Simulation summary

## monoclinic AlAsIn₅N₄P (space group Cm, no. 8)
SCAN results
remark: doubtful: it includes the strain energy of another functional's geometry
formation energy referenced to the Cm phases of In₅AlN₄P₂ and In₅AlN₄As₂: -0.585 meV atom⁻¹